First-principles data

We ran r2SCAN meta-GGA on AgAu3ZnGa [P21/m, No. 11] and found that its field gradient Vzz (Ga) is 4.09 ×10²¹ V/m², its field gradient's asymmetry (Ga) is 0.43, its quadrupole coupling size (Ga) is 16.9 MHz and its highest NQR line (Ga) is 8.70 MHz.
We ran r2SCAN+rVV10 on Cs2NaBiCl6 [R-3] and found that its field gradient Vzz (Cs) is 0.38 ×10²¹ V/m², its field gradient's asymmetry (Cs) is 0.00, its quadrupole coupling size (Cs) is 0.032 MHz, its highest NQR line (Cs) is 0.007 MHz, its field gradient Vzz (Na) is 0.03 ×10²¹ V/m² and its field gradient's asymmetry (Na) is 0.00.
We ran r2SCAN meta-GGA on BaSr2IrO5 [Immm, No. 71] and found that its field gradient Vzz (Ba) is 12.7 ×10²¹ V/m², its field gradient's asymmetry (Ba) is 0.08, its quadrupole coupling size (Ba) is 72.3 MHz, its highest NQR line (Ba) is 36.2 MHz, its field gradient Vzz (Sr) is -3.88 ×10²¹ V/m² and its field gradient's asymmetry (Sr) is 0.63.
When Sc4Pd2Zn5 [P2/m, No. 10] is calculated with r2SCAN meta-GGA, the field gradient Vzz (Pd) is 10.4 ×10²¹ V/m², the field gradient's asymmetry (Pd) is 0.34, the quadrupole coupling size (Pd) is 167 MHz and the highest NQR line (Pd) is 49.0 MHz.
We ran r2SCAN meta-GGA on Y2GaSi2 [Immm, No. 71] and found that its field gradient Vzz (Y) is 1.78 ×10²¹ V/m², its field gradient's asymmetry (Y) is 1, its field gradient Vzz (Ga) is -6.53 ×10²¹ V/m², its field gradient's asymmetry (Ga) is 0.61, its quadrupole coupling size (Ga) is 27.0 MHz and its highest NQR line (Ga) is 14.3 MHz.
We ran r2SCAN meta-GGA on FeNiB [Pnma, No. 62] and found that its field gradient Vzz (Fe) is -1.88 ×10²¹ V/m², its field gradient's asymmetry (Fe) is 0.59, its field gradient Vzz (Ni) is 1.45 ×10²¹ V/m², its field gradient's asymmetry (Ni) is 0.31, its quadrupole coupling size (Ni) is 5.70 MHz and its highest NQR line (Ni) is 2.90 MHz.
We ran r2SCAN meta-GGA on YRuIrP2 [I-4m2, No. 119] and found that its field gradient Vzz (P) is 3.75 ×10²¹ V/m² and its field gradient's asymmetry (P) is 0.58.
We ran r2SCAN meta-GGA on MoFe14Ge [Cmmm, No. 65] and found that its field gradient Vzz (Mo) is 6.98 ×10²¹ V/m², its field gradient's asymmetry (Mo) is 0.27, its quadrupole coupling size (Mo) is 3.71 MHz, its highest NQR line (Mo) is 1.10 MHz, its field gradient Vzz (Ge) is -2.99 ×10²¹ V/m² and its field gradient's asymmetry (Ge) is 1.
When tetragonal strontium disilicide is calculated with r2SCAN meta-GGA, the field gradient Vzz (Sr) is -0.80 ×10²¹ V/m², the field gradient's asymmetry (Sr) is 0.00, the quadrupole coupling size (Sr) is 5.87 MHz, the highest NQR line (Sr) is 0.978 MHz, the field gradient Vzz (Si) is 4.13 ×10²¹ V/m² and the field gradient's asymmetry (Si) is 0.80.
We ran r2SCAN meta-GGA on BaCa [P4/nmm, No. 129] and found that its field gradient Vzz (Ba) is -0.73 ×10²¹ V/m², its field gradient's asymmetry (Ba) is 0.00, its quadrupole coupling size (Ba) is 4.16 MHz, its highest NQR line (Ba) is 2.08 MHz, its field gradient Vzz (Ca) is 0.79 ×10²¹ V/m² and its field gradient's asymmetry (Ca) is 0.00.
When Ca2RuZnN [P4/mmm, No. 123] is calculated with r2SCAN meta-GGA, the field gradient Vzz (N) is -4.73 ×10²¹ V/m², the field gradient's asymmetry (N) is 0.00, the quadrupole coupling size (N) is 2.34 MHz and the highest NQR line (N) is 1.75 MHz.
When Pa(HPO3)2 [P-3m1, No. 164] is calculated with r2SCAN+rVV10, the field gradient Vzz (H) is 1.72 ×10²¹ V/m², the field gradient's asymmetry (H) is 0.00, the quadrupole coupling size (H) is 0.119 MHz, the highest NQR line (H) is 0.089 MHz, the field gradient Vzz (P) is -2.59 ×10²¹ V/m² and the field gradient's asymmetry (P) is 0.00.
When MgRuCuZn [Pmmm, No. 47] is calculated with r2SCAN meta-GGA, the field gradient Vzz (Zn) is 5.95 ×10²¹ V/m², the field gradient's asymmetry (Zn) is 0.53, the quadrupole coupling size (Zn) is 17.6 MHz and the highest NQR line (Zn) is 5.02 MHz.
When BiIn2CrO6 [R3, No. 146] is calculated with r2SCAN+U, the field gradient Vzz (Bi) is 12.5 ×10²¹ V/m², the field gradient's asymmetry (Bi) is 0.00, the quadrupole coupling size (Bi) is 127 MHz, the highest NQR line (Bi) is 21.2 MHz, the field gradient Vzz (Cr) is 0.099 ×10²¹ V/m² and the field gradient's asymmetry (Cr) is 0.00.
When SrRu2Si2 [I4/mmm] is calculated with r2SCAN meta-GGA, the field gradient Vzz (Sr) is -9.08 ×10²¹ V/m², the field gradient's asymmetry (Sr) is 0.00, the quadrupole coupling size (Sr) is 66.9 MHz, the highest NQR line (Sr) is 11.2 MHz, the field gradient Vzz (Ru) is 9.11 ×10²¹ V/m² and the field gradient's asymmetry (Ru) is 0.00.
When C16H28CuN2O10S4 [P-1, No. 2] is calculated with r2SCAN+rVV10, the field gradient Vzz (N) is -2.45 ×10²¹ V/m², the field gradient's asymmetry (N) is 0.95, the quadrupole coupling size (N) is 1.21 MHz, the highest NQR line (N) is 1.20 MHz, the field gradient Vzz (Cu) is 0.63 ×10²¹ V/m² and the field gradient's asymmetry (Cu) is 0.90.
When La4Pt3Cu [Pmm2, No. 25] is calculated with r2SCAN meta-GGA, the field gradient Vzz (Cu) is 4.28 ×10²¹ V/m², the field gradient's asymmetry (Cu) is 0.36, the quadrupole coupling size (Cu) is 22.7 MHz and the highest NQR line (Cu) is 11.6 MHz.
When KLi2AcAs2 [P-3m1, No. 164] is calculated with r2SCAN+rVV10, the field gradient Vzz (K) is -1.48 ×10²¹ V/m², the field gradient's asymmetry (K) is 0.00, the quadrupole coupling size (K) is 2.16 MHz, the highest NQR line (K) is 1.08 MHz, the field gradient Vzz (Li) is 0.31 ×10²¹ V/m² and the field gradient's asymmetry (Li) is 0.00.
When C15H16N2S [P-1, No. 2] is calculated with r2SCAN+rVV10, the field gradient Vzz (S) is 21.6 ×10²¹ V/m², the field gradient's asymmetry (S) is 0.56, the quadrupole coupling size (S) is 36.2 MHz and the highest NQR line (S) is 19.0 MHz.
We ran r2SCAN meta-GGA on ZnAl2(SeO3)4 [Pc] and found that its field gradient Vzz (Zn) is 4.62 ×10²¹ V/m², its field gradient's asymmetry (Zn) is 0.76, its quadrupole coupling size (Zn) is 13.6 MHz and its highest NQR line (Zn) is 3.75 MHz.
We ran r2SCAN meta-GGA on NiPd2Ag [P4/mmm, No. 123] and found that its field gradient Vzz (Ni) is 1.45 ×10²¹ V/m², its field gradient's asymmetry (Ni) is 0.00, its quadrupole coupling size (Ni) is 5.67 MHz, its highest NQR line (Ni) is 2.84 MHz, its field gradient Vzz (Pd) is 0.31 ×10²¹ V/m² and its field gradient's asymmetry (Pd) is 0.00.
When URuSb2 [P4/nmm, No. 129] is calculated with r2SCAN meta-GGA, the field gradient Vzz (Ru) is -3.43 ×10²¹ V/m², the field gradient's asymmetry (Ru) is 0.00, the quadrupole coupling size (Ru) is 38.2 MHz and the highest NQR line (Ru) is 11.5 MHz.
When BaMgGa2Al [I-4m2, No. 119] is calculated with r2SCAN meta-GGA, the field gradient Vzz (Ba) is 5.61 ×10²¹ V/m², the field gradient's asymmetry (Ba) is 0.00, the quadrupole coupling size (Ba) is 32.0 MHz, the highest NQR line (Ba) is 16.0 MHz, the field gradient Vzz (Mg) is -1.09 ×10²¹ V/m² and the field gradient's asymmetry (Mg) is 0.00.
When Ce8TaS17 [C2/m, No. 12] is calculated with r2SCAN meta-GGA, the field gradient Vzz (Ta) is -9.30 ×10²¹ V/m², the field gradient's asymmetry (Ta) is 0.86, the quadrupole coupling size (Ta) is 713 MHz and the highest NQR line (Ta) is 141 MHz.